First-principles data

Calculations on an O atom (bonded to 1 O at 1.42 Å and 2 Hf at 2.03 to 2.16 Å; bonded to the added O; 0.1 Å into the orthorhombic HfO2 from the interface) at interstitial O (charge 0; 1.3 Å into the amorphous SiO2 from the interface) in a stack of o-HfO2(100)/a-SiO2 heterostructure with HSE (remark: one small model of the interface) yield a ground-state O partial charge from intrinsic atomic orbitals of -0.38 e. With HSE, we obtain for an O atom (bonded to 1 Si at 1.60 Å and 1 Hf at 1.94 Å with an angle of 104°; 0.5 Å into the amorphous SiO2 from the SiO2/HfO2 interface nearest the channel's upper face) in a stack of HfO2/SiO2 on Si(001) (model 2) (remark: one small model of the interface) a ground-state O partial charge from intrinsic atomic orbitals of -0.82 e. With HSE, we obtain for an O atom (bonded to 2 Si at 1.62 Å with an angle of 130°; 2.8 Å from the defect's centre; 2.4 Å into the amorphous SiO2 from the interface) at an O vacancy (charge 0; 3.8 Å into the amorphous SiO2 from the interface) in a stack of SiO2 on (111)-oriented Si (remark: one small model of the interface) a ground-state O partial charge from intrinsic atomic orbitals of -0.92 e. With HSE, we obtain for an O atom (bonded to 1 Al at 1.72 Å, 1 Zn at 1.87 Å and 1 In at 2.08 Å; 3.1 Å from the defect's centre; 2.0 Å into the amorphous InGaZnO4 from the interface) at an O vacancy with added 2 F (charge 0; 0.5 Å into the amorphous Al2O3 from the interface) in a stack of a-Al2O3-coated a-InGaZnO4 (remark: one small model of the interface; includes a wider rearrangement of the stack; atoms move off their sites) a ground-state O partial charge from intrinsic atomic orbitals of -1.00 e. With HSE, we obtain for an O atom (bonded to 2 Si at 1.61 Å with an angle of 164°; 5.8 Å into the amorphous SiO2 from the interface) in a stack of SiO2 on relaxed Si0.75Ge0.25(001) (remark: one small model of the interface; the alloy is an ordered stand-in) a ground-state O partial charge from intrinsic atomic orbitals of -0.92 e. With HSE, we obtain for an O atom (bonded to 2 Si at 1.67 to 1.68 Å and 1 Na at 2.56 Å; bonded to the added Na; 4.1 Å into the amorphous SiO2 from the interface) at interstitial Na (charge +1; 2.9 Å into the amorphous SiO2 from the interface) in a stack of SiO2 with an underlying Si3N4 layer (remark: one small model of the interface) a ground-state O partial charge from intrinsic atomic orbitals of -0.93 e. Calculations on an O atom (bonded to 1 Si at 1.65 Å; 0.0 Å from the defect's centre; 3.3 Å into the amorphous SiO2 from the interface at the Si face (0001) of 4H-SiC) at an O dangling bond (backed by one Si) (charge 0; spin moment 1 μB; 3.3 Å into the amorphous SiO2 from the interface at the Si face (0001) of 4H-SiC) in a stack of SiO2 on the {0001} faces of 4H-SiC with HSE (remark: one small model of the interface) yield a ground-state O partial charge from intrinsic atomic orbitals of -0.49 e. With HSE, we obtain for an O atom (bonded to 2 Al at 1.73 to 1.77 Å and 1 In at 2.35 Å; 1.3 Å into the amorphous Al2O3 from the interface) in a stack of Al2O3/InAs(001) stack (In-terminated substrate) (remark: one small model of the interface) a ground-state O partial charge from intrinsic atomic orbitals of -0.90 e. Calculations on an O atom (bonded to 3 Al at 1.75 to 1.98 Å; 4.5 Å from the defect's centre; 1.9 Å into the amorphous Al2O3 from the interface) at an O vacancy (charge 0; 0.6 Å into the amorphous ZrO2 from the interface) in a stack of a-ZrO2-coated a-Al2O3 with HSE (remark: one small model of the interface) yield a ground-state O partial charge from intrinsic atomic orbitals of -0.91 e. Calculations on an O atom (bonded to 2 Si at 1.62 to 1.63 Å with an angle of 125°; 5.4 Å into the amorphous Si4O5N2 from the interface) in a stack of Si4O5N2 on (001)-oriented Si with HSE (remark: one small model of the interface) yield a ground-state O partial charge from intrinsic atomic orbitals of -0.91 e. Calculations on an O atom (bonded to 1 Si at 1.68 Å and 2 Al at 1.84 to 2.10 Å; 1.8 Å from the defect's centre; 1.2 Å into the amorphous Al2O3 from the interface) at an O vacancy (charge 0; 0.2 Å into the amorphous Al2O3 from the interface) in a stack of Al2O3 on (001)-oriented Si with HSE (remark: one small model of the interface; includes a wider rearrangement of the stack) yield a ground-state O partial charge from intrinsic atomic orbitals of -0.85 e. With HSE, we obtain for an O atom (bonded to 1 Si at 1.62 Å and 2 Sn at 2.10 to 2.19 Å; at the interface) in a stack of amorphous SiO2 on rutile SnO2(101) (remark: one small model of the interface) a ground-state O partial charge from intrinsic atomic orbitals of -0.90 e.